{"compound": "Br1 F3 K2 Pd1(010)", "space_group": "Amm2", "system": "19.8 Å film", "method": "r2SCAN meta-GGA", "IP [eV]": 5.1}
{"compound": "N3 Sc2 Ti1", "space_group": "I4/mmm", "method": "PBEsol+DMFT", "maximum long-time d-shell magnetic moment in the paramagnetic phase [μ_B]": 0.100, "largest instantaneous d-shell magnetic moment [μ_B]": 1.374}
{"compound": "B2 La3 N4(100)", "space_group": "Immm", "system": "5.4 Å film", "method": "r2SCAN+SOC", "remark": "doubtful: the cells may differ in a second way, such as a distortion that only some of them made, so their differences needn't come from the stated change", "density of electronic states g(E) within roughly 0.2 eV on either side of the Fermi level [states/eV per atom]": 0.367}
{"compound": "Ga1 La1 Rh1(100)", "space_group": "P4/nmm", "system": "6.4 Å film", "method": "mBEEF", "WF [eV]": 3.2}